First-principles data

Q: What does PBE give for In2Al3As5 (C2) (+1% biaxial strain in the (001) plane)?
A: The direction-averaged hole mass mh (harmonic mean) is 0.127 m_0, the energy relative to the unstrained structure is 1.711 meV per atom and the average in-plane stress (tensile positive) is 1.057 GPa.

Task: estimate the PBE result for erniggliite (Tl2As2SnS6).
Answer: direction-averaged hole mass mh (harmonic mean) 1.127 m_0

Q: What does PBEsol give for rhombohedral Li2NbBiO6 (R3) (biaxially strained by -1.5% in the (0001) plane, cell otherwise fixed)?
A: The direction-averaged hole mass mh (harmonic mean) is 1.913 m_0, the energy relative to the unstrained structure is 4.779 meV per atom and the average in-plane stress (tensile positive) is -3.884 GPa.

Q: What does LDA give for trigonal InGa3Se2S2 (P3m1) (biaxially strained by +3% in the (0001) plane, cell otherwise fixed)?
A: The direction-averaged hole mass mh (harmonic mean) is 0.166 m_0, the energy relative to the unstrained structure is 15.57 meV per atom and the average in-plane stress (tensile positive) is 3.349 GPa.